1. OH-terminated SiO$_{2}$(101) (α-cristobalite, single silanols, 4.9 OH nm⁻²), etch step (*O)3Si(CH3) + HCl(g) → (*O)3SiCl + CH4(g) (HCl replacing CH3), 1.63 nm² surface cell: HSE06-D3(BJ)//r²SCAN+rVV10 with a CCSD(T) cluster correction (remark: r2SCAN+rVV10 missed its lab check on barriers) ΔE‡ relative to the adsorbed reactants 2.26 eV, E(TS) − E(separated reactants) 1.87 eV, ΔE‡_rev (adsorbed products → TS) 2.87 eV
2. Cl-passivated Si(100)-2×1 with each dimer atom bonded to one Cl, reaction HfCl4 → HfCl3* + Cl* (opening one of the surface's Si-Si bonds), 1.18 nm² supercell: HSE06-D3(BJ)//r²SCAN+rVV10 (remark: r2SCAN+rVV10 missed its lab check on barriers; a higher saddle may lie on the way; a lower path may exist; the saddle covers only part of the step) transition-state energy relative to the adsorbed state 2.26 eV, apparent barrier (transition state vs. separated reactants) 1.82 eV